Ca2BiTaO6 [P21/c, #14] / SevenNet-l3i5 (machine-learned potential) / V/N 14.2 Å³ per atom
Ni10In2Al3 [Pnnm, #58] / DFT (PBE) / V/N 12.5 Å³ per atom
In5AlP6 [P3m1, #156] / DFT (PBE) / V/N 25.4 Å³ per atom
GaB4P5 [Imm2, #44], external pressure of 0.5 GPa / DFT (PBEsol) / V/N 12.9 Å³ per atom